DFT results

According to r²SCAN, Ag3PdNi (space group P2/m) (remark: doubtful) has a volume of 15.5 Å3/atom.

According to PBE0, NaLiAu2F8 (space group C2/m) (+2.4% biaxial strain in the (001) plane) has a volume of 15.2 Å3/atom.